Calculated properties

We ran DFT (r2SCAN) on Nb<sub>8</sub>Ni<sub>3</sub>Ru (C2/m, no. 12) and found that its incompressibility is 196 GPa.
We ran BEEF-vdW on HfMnCoSn (F-43m, no. 216) and found that its incompressibility is 168 GPa.
When Pd<sub>7</sub>In (I4/mmm, no. 139) is calculated with MACE-MPA-0 (machine-learned potential), the incompressibility is 140 GPa.
When Mg<sub>4</sub>PdCu<sub>2</sub> (R-3m, no. 166) is calculated with DFT (PBEsol), the incompressibility is 66 GPa.